Calculated properties

r2SCAN meta-GGA run on amorphous InGaZnO4 (a-InGaZnO4), Ga atom (neighbours O at 1.88, 1.88, 1.92 and 2.03 Å; H at 1.69 Å; nearest metal Ga at 3.01 Å; 1.69 Å from the defect) at an O vacancy holding one H (charge -1; as H on metal; the missing O was bonded to 1 In, 1 Ga and 1 Zn; nearest metals Ga at 1.7 Å, Zn at 1.7 Å, In at 2.4 Å, Ga at 2.6 Å and In at 2.9 Å) (remark: such values missed their lab check; a learned potential made the glass; it may ionize in a larger cell; metals trap two of the electrons, and in HSE06 such forms are almost never as stable as charge +1) finished: ⁷¹Ga quadrupolar coupling constant C_Q = -11.1 MHz, EFG asymmetry parameter η = 0.86
r²SCAN+rVV10 run on a-SiOₓ (x = 1.75, Si40O70 model), one HF molecule, at one cell's lowest site, centred 2.57 Å from the nearest atom of the undisturbed glass, closest contact H to O 1.64 Å (remark: not checked against measurements; the glass is a bond-switching model) finished: incorporation energy relative to the isolated gas species (negative if bound) = -0.57 eV, zero-point correction to the dissolution energy = 0.08 eV
a mean-field microkinetic model on rev-vdW-DF2 (worse than guessing on published processes) run on thermal (plasma-free) ALD of W on W(110), WF6 + Al(CH3)3 chemistry, doses: 10 Pa for 2 s then 100 Pa for 10 s, with 5 s purges (remark: this model missed its lab check; saturation is unsure, as dense layers rebuild the surface; no growth of W, with solid C favoured; that may be false, as this functional puts deposition too far uphill) finished: net number of W atoms deposited per unit area per cycle at 100 °C = 0.00 atoms/nm², net number of W atoms deposited per unit area per cycle at 200 °C = 0.00 atoms/nm², net number of W atoms deposited per unit area per cycle at 300 °C = 0.00 atoms/nm², net number of W atoms deposited per unit area per cycle at 400 °C = 0.00 atoms/nm²
HSE06 hybrid DFT run on O vacancy near the interface between monoclinic ZrO2(001) and amorphous SiO2, ZrO2 on top, 3.5 Å into the monoclinic ZrO2 from interface 2, at a site bonded to 3 Zr (remark: one site in one model) finished: total spin magnetization in charge state 0 = 0.00 μB, shortest distance between Zr atoms on opposite sides of the vacancy, charge state 0 = 3.16 Å
G0W0@ωB97X-D3(BJ)//ωB97X-D3(BJ) run on gaseous Te(NH2)2, name: diamidotellurium (remark: not checked against measurements) finished: IE of occupied level 8, numbered from the top with degenerate levels merged = 26.4 eV, IE of occupied level 9, numbered from the top with degenerate levels merged = 27.0 eV
r2SCAN meta-GGA run on amorphous InZnO_x (In/Zn = 5/1), O atom (bonded to 3 In at 2.03 to 2.09 Å), defect-free, quenched sample 7 (remark: such values missed their lab check; a learned potential made the glass) finished: nuclear quadrupole coupling constant C_Q of ¹⁷O = 5.21 MHz, EFG asymmetry parameter η = 0.39
r²SCAN+rVV10 on rev-vdW-DF2 geometries run on adsorbate-free AlN(10-10), ordered monolayer of the sulfonic acid C4H10O3S (R-SO3H → RSO3* + H*, R = butyl, H* on a surface anion), 3.24 molecules per nm², 1 per cell (remark: not checked against measurements) finished: reaction energy per molecule relative to the uncoated surface and gas-phase molecules (negative = favorable) = -5.60 eV
ωB97M-V//r²SCAN+rVV10 run on N2O adsorbed on fluorinated bixbyite Y2O3(111), with 3.1 bridging F per nm², coverage 0.52 per nm², intact (remark: not checked against measurements) finished: E_ads (negative for stable adsorption) = -0.51 eV
rev-vdW-DF2 run on Al(C2H5)3 adsorbed on Al-terminated θ-CuAl2(001) precovered with 1.1 iPr-amd per nm², 1.83 nm² cell, iPr-amd: N,N'-diisopropylacetamidinate (remark: this method missed its lab check on clean surfaces; the surface itself rearranges; the layer rearranges into a higher form than its reference, and a lower one may exist; the clean surface's cell may differ in width) finished: E_ads − E_ads(clean surface), positive if weaker = 0.06 eV
LAK on r²SCAN geometries run on amorphous GaZnO_x (Ga/Zn = 2/1), O atom (bonded to 3 Ga; 2.70 Å from the defect) at an O vacancy with one H 2.6 Å away (charge -1; as H on metal; the missing O was bonded to 3 Ga; the metals nearest to the vacant site are Ga at 1.4 Å, Ga at 1.6 Å, Ga at 2.2 Å, Ga at 3.4 Å and Zn at 3.4 Å) (remark: such values missed their lab check; a learned potential made the glass; metals trap two of the electrons) finished: nuclear quadrupole coupling constant C_Q of ¹⁷O = 4.55 MHz
ωB97M-V//ωB97X-D3(BJ) run on gas-phase dissociation Hf(NMe2)3(SMe)⁺ → Hf(NMe2)2(SMe) + NMe2⁺ (rearranged) (remark: not checked against measurements) finished: reaction energy for dissociation at 0 K = 2.74 eV
r²SCAN+rVV10 run on vacuum-separated ZrO2 (011) slab containing 8 cation planes and constructed from the non-centrosymmetric orthorhombic structure (space group Pca2_1), polar axis c, with 4 H2O taken up on each face and 1 × (H⁺ taken off on the positive face and H⁺ added on the negative face) per 38 Å² cell (remark: not checked against measurements) finished: diagonal component of the surface stress tensor along the 5.27 Å cell edge (tension positive) = -0.86 N/m, surface stress perpendicular to the 5.27 Å cell edge (tensile positive) = 0.51 N/m, abs. shear surface stress (along the 5.27 Å cell axis) = 0.19 N/m